{"compound": "VTaGe4", "space_group": "P-1", "method": "PBEsol+DMFT", "largest persistent d-electron local moment in the paramagnet [Bohr magnetons]": 0.208, "max. d-shell μ_inst [Bohr magnetons]": 1.900, "quasiparticle mass enhancement factor m*/mb": 1.148}
{"compound": "Tl3GaO4Cl4", "space_group": "Fmm2", "method": "HSE06+D3(BJ)", "E_form [eV per atom]": -0.95}